Simulation summary

compound; case; method; remark; log10(equilibrium coverage) of the molecularly adsorbed species at 250 °C, as a fraction of sites and with reactions neglected
methyl-terminated amorphous SiO2 with residual OH (2.8 Si-CH3 and 1.4 OH per nm²), a model of SiOCH; methoxytrimethylsilane adsorbed, supercell area 1.45 nm², p_gas = 10 Pa; transition-state theory on optB88-vdW//r2SCAN+rVV10; "not checked against measurements; one patch of a glass that a learned potential made; the slab may have a lower form"; -4.4